compound & case & theory & remark & result \\
\hline
(102) twin plane in monoclinic HfO2 & - & DFT-HSE06 & not checked against measurements & grain-boundary energy, γGB 1.008 J/m^2 \\
an isolated pair of neutral Ar and Sn atoms & lowest electronic state found, spin-unrestricted & scalar-relativistic r²SCAN & - & net number of unpaired electrons at 0.6 Å 2; net number of unpaired electrons at 0.7 Å 2; net number of unpaired electrons at 0.8 Å 2; net number of unpaired electrons at 0.9 Å 2; net number of unpaired electrons at 1 Å 2; net number of unpaired electrons at 1.1 Å 2 \\